DFT results

Compound  Case  Theory  Remark  Vacuum level offset ΔE_vac (positive polar face minus negative polar face) [eV]
isolated slab with 6 metal-atom layers built from bulk ferroelectric Pca21 ZrO2 in the (101) orientation  P ∥ c, 1×2 cell, 1 O²⁻ moved (P− face → P+ face) per 74 Å²  HSE06 on r2SCAN+rVV10 geometries  not checked against measurements  0.28
a free-standing (111) film of 5 cation layers cut from polar orthorhombic (Pca21) Hf0.5Zr0.5O2  polar axis c, Hf and Zr in alternate planes, with 4 × (O replaced by NH) on each face per 45 Å² cell  r2SCAN on r2SCAN+rVV10 geometries  not checked against measurements; sensitive to the arrangement of H  -1.32
freestanding AlN thin film with (0001) orientation and 6 cation layers derived from the wurtzite structure (P63mc)  (2×2) surface cell, OH⁻ on the positive face and H⁺ on the negative face, 1 of each added per 33 Å²  PBEsol on r2SCAN+rVV10 geometries  not checked against measurements; unsure, as the film's gap is nearly or fully closed in r2SCAN+rVV10; it may have no barrier to the lower form; sensitive to the arrangement of H; only metastable  -3.24
a free-standing (111) film of 5 cation layers cut from polar orthorhombic (Pca21) HfO2  polar axis c, with 1 × (3 O replaced by 2 N) on each face per 45 Å² cell  r2SCAN on r2SCAN+rVV10 geometries  not checked against measurements  -1.49